Calculated properties

Calculations on the rubidium calcium bismuth iodide RbCaBiI6 (space group P312) with r2SCAN+rVV10 yield a nearest neighbours (Bi–I) of 3.09 Å, a nearest neighbours (Ca–I) of 3.12 Å and a nearest neighbours (Rb–I) of 3.58 Å.
Calculations on the Ba-Pt-Ag compound BaPt3Ag2 (space group P6/mmm) with r²SCAN yield a reflectance (450 nm) of 54 %, a reflectance (550 nm) of 56 %, a reflectance (633 nm) of 59 % and a reflectance (650 nm) of 59 %.
With r2SCAN shifted to the HSE06 gap, we obtain for Cd3Zn3(BO3)4 (space group R3) a refractive index at long wavelengths of 1.76, an electronic permittivity of 3.11, a refractive index at 589 nm of 1.79, a birefringence at long wavelengths of 0.095, a birefringence at 589 nm of 0.102 and a Abbe number of 45.
With r²SCAN, we obtain for Fe2Pd8In (space group C2/m) a mean Bader charge (Fe) of 0.81 e, a mean Bader charge (Pd) of -0.30 e and a mean Bader charge (In) of 0.81 e.